Task: estimate the r2SCAN result for indium on the gallium site (In_Ga) (next to 1 N) in trigonal AlGa₇N₅As₃ in No. 156 (substituted fraction x = 1/14).
Answer: energy of substitution 1.97 eV

Task: estimate the vdW-DF-cx result for Ag substituting for Ti in TiS2 in I41/amd (1 in 8) (remark: doubtful: it includes the strain energy of another functional's geometry).
Answer: energy of substitution 5.58 eV

Q: What does r²SCAN+D3(BJ)-ATM give for arsenic on the silicon site (As_Si) (12-fold site) in trigonal Ti₁₀Si₇ in No. 162 (substituted fraction x = 1/14)?
A: The energy of substitution is -0.71 eV.

Task: estimate the LDA result for nickel on the copper site (Ni_Cu) (site 1 of 2) in tetragonal In₂Cu₂PdPtZr₂ in No. 115 (substituted fraction x = 1/8) (remark: doubtful: it includes the strain energy of another functional's geometry).
Answer: energy of substitution -0.03 eV